Calculated properties

HSE06 predicts that Fe4IrPd3 in P4/mmm has a magnetic moment per atom of 1.92 μB per atom.
HSE06 gives rhombohedral ordered Hf0.5Ti0.5NiSi in R3m, rhombohedral (-1.5% (0001) biaxial strain) an εzz (z normal to the (0001) plane) of 0.996 %.